Simulation summary

monoclinic zirconium oxide, N$_{O}$–Hf$_{Zr}$ pair, charge 0, spin 1/2, on the O site with 3 Zr at a mean 2.09 Å, about C1 symmetry, nucleus: O with 3 Zr at 2.05 to 2.15 Å, 2.83 Å from the atom with the most spin | PBEsol on HSE06 geometries (remark: this charge is never the stable one; the sign means little, as η is near 1) | quadrupole coupling eQVzz/h of ¹⁷O -0.18 MHz
hafnium zirconate (Pc, #7), Sc$_{Hf}$ center, polar orthorhombic phase, Hf and Zr in alternate (001) planes, charge +1, spin 1, about C1 symmetry, nucleus: O with 2 Hf at 2.02 to 2.23 Å and 1 Zr at 2.17 Å, 2.56 Å from the atom with the most spin | r²SCAN on HSE06 geometries (remark: a lower, rearranged state exists) | quadrupole coupling eQVzz/h of ¹⁷O 1.89 MHz | net spin on the atom (in its Voronoi cell) 0.116 electrons
baddeleyite-type hafnium dioxide, N$_{O}$–La$_{Hf}$ pair, charge -1, spin 1/2, on the O site with 4 Hf at a mean 2.20 Å, about C1 symmetry, nucleus: O with 2 Hf at 1.97 to 2.05 Å and 1 La at 2.23 Å, 4.45 Å from the atom with the most spin | r²SCAN on HSE06 geometries (remark: this charge is never the stable one) | quadrupole coupling eQVzz/h of ¹⁷O 1.46 MHz | net spin on the atom (in its Voronoi cell) 0.022 electrons
corundum (aluminium oxide), Cr$_{Al}$ center, charge +2, spin 1/2, about C1 symmetry, nucleus: O with 1 Cr at 1.82 Å and 3 Al at 1.92 to 2.07 Å, 1.82 Å from the atom with the most spin | DD-PBE0 on HSE06 geometries (remark: the sign means little, as η is near 1) | quadrupole coupling eQVzz/h of ¹⁷O 4.09 MHz
cubic indium sesquioxide, vanadium at the In position, charge +1, spin 1/2, on the In site with 6 O at a mean 2.19 Å, about C2 symmetry, nucleus: O with 1 V at 1.92 Å and 3 In at 2.26 to 2.31 Å, 1.92 Å from the atom with the most spin, mean of 2 alike | r²SCAN on HSE06 geometries | quadrupole coupling eQVzz/h of ¹⁷O 2.34 MHz | net spin on the atom (in its Voronoi cell) 0.012 electrons
magnesia, Ti$_{Mg}$–B$_{Mg}$ pair, charge +2, spin 1/2, about C1 symmetry, nucleus: O with 5 Mg at 2.09 to 2.16 Å and 1 Ti at 2.10 Å, 2.1 Å from the atom with the most spin | r²SCAN on HSE06 geometries | quadrupole coupling eQVzz/h of ¹⁷O 0.52 MHz | net spin on the atom (in its Voronoi cell) 0.029 electrons
β-gallia, As$_{Ga}$ center, charge +1, spin 1/2, on the Ga site with 4 O at a mean 1.84 Å, about Cs symmetry, nucleus: O with 1 As at 1.77 Å and 2 Ga at 1.90 to 2.11 Å, 1.77 Å from the atom with the most spin, mean of 2 alike | r²SCAN on HSE06 geometries (remark: this charge is never the stable one) | quadrupole coupling eQVzz/h of ¹⁷O 7.79 MHz | net spin on the atom (in its Voronoi cell) 0.052 electrons